With optB88-vdW, we obtain for Zn replacing Ga (4-fold site) in La2Pd4Ga3Si (lanthanum palladium gallium silicide) (space group C222) (substituted fraction x = 1/9) a density of states within about 0.4 eV of the Fermi energy of 0.594 states/eV per atom. Calculations on intermetallic La2Pt3InGa4 (space group C222) with optB86b-vdW yield a density of states within about 0.4 eV of the Fermi energy of 0.572 states/eV per atom. Calculations on Rh2PdPtO4 (space group P2/m) with PBEsol yield a density of states within about 0.4 eV of the Fermi energy of 0.240 states/eV per atom and a ΔE_mix vs. R-3m RhPdO2 and R-3m RhPtO2 of 1.045 meV atom⁻¹. With HSE06, we obtain for a neutral Mn vacancy defect in intermetallic V3Mn (space group Pm-3n) (32-site supercell) a density of states within about 0.4 eV of the Fermi energy of 0.704 states/eV per atom.